{"compound": "MgScZrIr", "space_group": "F4̄3m", "system": "In substituting for Mg (In_Mg), 1 out of 8", "method": "r²SCAN", "lattice constant a [Å]": 6.714, "mean distance from the doped site to its 8 nearest neighbours [Å]": 2.920, "change in volume per atom [%]": 0.674}
{"compound": "Mg₂La₃Pt₂AuIn", "space_group": "Amm2", "system": "(010)-oriented surface, thickness t = 6.6 Å", "method": "PBEsol", "calculated band gap [eV]": 0.0}
{"compound": "Pt₆Ni₅Si", "space_group": "Cmmm", "system": "(010)-oriented surface, thickness t = 11.5 Å", "method": "r²SCAN", "work function [eV]": 5.2}
{"compound": "Ba₃Be₃AsP₂H₃", "space_group": "R3", "method": "SevenNet-l3i5 (machine-learned potential)", "volume [Å³/atom]": 18}
{"compound": "HfNbPd", "space_group": "P4/nmm", "system": "(100)-oriented surface, thickness t = 8.5 Å", "method": "BEEF-vdW", "remark": "doubtful: it includes the strain energy of another functional's geometry", "surface energy [J/m2]": 2.2}
{"compound": "Pd₆Ag₅Sn", "space_group": "P2/m", "system": "neutral antisite Pd on the Ag sublattice (Pd_Ag) (next to 2 Ag, 8 Pd and 2 Sn), pure-element reservoirs, 24-atom supercell", "method": "HSE06", "remark": "doubtful: it includes the strain energy of another functional's geometry", "formation energy [eV]": -0.1}
{"compound": "Co8Au", "space_group": "I4/mmm", "method": "MACE-MPA-0 (machine-learned potential)", "formation energy [eV/atom]": 0.1}
{"compound": "V₂ZnN", "space_group": "R3̄m", "system": "(112̄0)-oriented surface, thickness t = 7.1 Å", "method": "PBEsol", "surface energy [J/m2]": 2.5}
{"compound": "CuCoSnS₄", "space_group": "Imma", "system": "Sb substituting for Co (Sb_Co), 1 out of 4", "method": "r²SCAN+rVV10", "remark": "doubtful: the moment doesn't fit the electron count, so bands are partly filled on this k-mesh", "net spin moment of the cell [μB]": 1.092, "largest spin moment on one atom [μB]": 0.793}
{"compound": "Hf5RuZn4", "space_group": "P4/mmm", "system": "Nb substituting for Hf (site 1 of 3), 1 in 20", "method": "r²SCAN+rVV10", "remark": "doubtful", "substitution energy [eV]": 0.5}
{"compound": "ZrPt5As", "space_group": "P4/mmm", "system": "neutral Zr vacancy, 28-atom cell, from the pure elements", "method": "HSE06", "remark": "doubtful: it includes the strain energy of another functional's geometry", "formation energy [eV]": 4.0}
{"compound": "KInBr3", "space_group": "P-3", "system": "Ca substituting for K (9-fold site), 1 in 8", "method": "r²SCAN", "net spin moment of the cell [μB]": 1, "largest spin moment on one atom [μB]": 0.217}
{"compound": "MnRh5In4", "space_group": "P4/mmm", "system": "(101) surface, 12.4 Å film", "method": "r²SCAN", "magnetic moment [μB/atom]": 0.5}
{"compound": "CoAsTe", "space_group": "P2₁3", "system": "(001)-oriented surface, thickness t = 11.8 Å", "method": "r²SCAN+rVV10", "calculated band gap [eV]": 0.3}
{"compound": "La₃MoO₆", "space_group": "R3̄", "system": "neutral H interstitial (Hᵢ), supercell size: 40 atoms", "method": "r²SCAN+D3(BJ)", "remark": "not the ground state", "calculated widest gap near the Fermi level [eV]": 1.426, "calculated gap between filled and empty levels [eV]": 1.426}
{"compound": "ordered In₀.₂Al₀.₈As₀.₈Sb₀.₂", "space_group": "Imm2", "method": "PBEsol", "volume [Å³/atom]": 25}